{"formula": "bare monoclinic HfO2(001)", "case": "surface O atom (bonded to H and 2 Hf; 0.1 Å above the adsorbate-free surface's top heavy atom) beside reacted H2O2 (split into HO2 (on Hf) and H (on O)), coverage 0.95 per nm²", "xc": "r2SCAN ΔSCF on r2SCAN+rVV10 geometries", "remark": "its lab check passed, but had no case like this; the surface is metastable, as it has a lower form; other products may be lower", "O 1s core-level binding energy (CLBE, from the surface's pre-adsorption vacuum level, aligned to one measured peak) [eV]": 537.44, "binding energy offset of the oxygen 1s photoemission peak from the substrate's own peak [eV]": 1.39, "ΔBE_initial(O 1s) vs. substrate peak [eV]": 0.38, "O 1s core-level shift from the substrate line (final-state part only) [eV]": 1.01}